DFT results

With HSE06, we obtain for Ca2BaSi6 (space group R-3) (remark: doubtful: it includes the strain energy of another functional's geometry) an alloy formation enthalpy from the P-3m1 parent compounds BaSi2 and CaSi2 of 10.47 meV/atom. With HSE06, we obtain for CaBa2Si6 (space group R-3) (remark: doubtful: it includes the strain energy of another functional's geometry) an alloy formation enthalpy from the P-3m1 parent compounds BaSi2 and CaSi2 of 9.003 meV/atom.